First-principles data

zinc tungsten fluoride (ZnWF6) [P312]
functional: LDA
remark: doubtful: a missing or small moment may come from starting with too little spin, or none; without LO-TO splitting
highest zone-center phonon: 632 cm⁻¹

magnesium copper selenide (MgCu2Se2) [P-3m1]
functional: RPA@r2SCAN
formation energy: -0.71 eV per atom

Al4InPAs4 [R3m], -0.75% uniaxial strain parallel to [0001]
functional: SevenNet-l3i5 (machine-learned potential)
energy relative to the unstrained cell: 0.415 meV/atom
uniaxial stress, positive in tension: -0.740 GPa

strontium calcium tungsten oxide (SrCaW2O8) [I-4]
functional: SCAN+rVV10
theoretical band gap: 4.66 eV

niobium carbide (NbC) [P-6m2]
functional: SCAN
density of states within about 0.2 eV of the Fermi level: 0.808 states/eV per atom
mean Fermi velocity: 3.697 10⁵ m/s

intermetallic NbCoMo4 [Cmm2], +2.4% isotropic strain within the (001) plane
functional: HSE06
theoretical band gap: 0.00 eV

scandium carbide (Sc3C2) [P-3m1]
functional: LDA
formation energy: -0.50 eV per atom

Ruddlesden-Popper SnBa2O4
functional: HSE06
theoretical smallest direct gap: 4.808 eV